formula & symmetry & system & theory & E(ε) − E(0) [meV/atom] & uniaxial stress σ (positive in tension) [GPa] \\
\hline
LiTaO3 & R-3c & -1% uniaxial strain along [0001] & CHGNet 0.3.0 (machine-learned potential) & 0.526 & -1.528 \\